Calculated properties

Within HSE06 on r²SCAN geometries, a Ga atom (bonded to 4 O; 3.04 Å from the defect) at interstitial H (charge -1; as a hydroxyl; nearest metals In at 2.6 Å, Zn at 2.7 Å, In at 2.7 Å, Ga at 3.0 Å and Ga at 3.1 Å) in low-density amorphous InGaZnO4 (4.75 g/cm³) (remark: such values missed their lab check; a learned potential made the glass; metals trap two of the electrons, and in HSE06 such forms are almost never as stable as charge +1; the sign means little, as η is near 1) is found to have a ⁷¹Ga quadrupole coupling C_Q (eQV_zz/h) of 9.3 MHz.